* Sr$_{3}$Lu$_{4}$O$_{9}$ (R32, No. 155): DFT-HSE06 computed bandgap 4.71 eV
* RbReO$_{3}$S (P2$_{1}$/c, No. 14): DFT-HSE06 computed bandgap 3.87 eV
* La$_{4}$RhSe$_{2}$S (P2/m, No. 10): r²SCAN+rVV10 computed bandgap 0.00 eV
* Li$_{2}$TaVSe$_{4}$ (P-6m2, No. 187): DFT-r2SCAN computed bandgap 0.00 eV
* CsKHgCl4 (P21/m): DFT-HSE06 computed bandgap 4.16 eV
* Na$_{2}$TlIrCl$_{8}$ (P2/m, No. 10): r²SCAN+rVV10 computed bandgap 0.94 eV
* La$_{2}$GeBr$_{2}$ (R-3m, No. 166): DFT-HSE06 computed bandgap 0.73 eV
* Cs$_{2}$TlCeF$_{6}$ (Fm-3m, No. 225): DFT-HSE06 computed bandgap 3.91 eV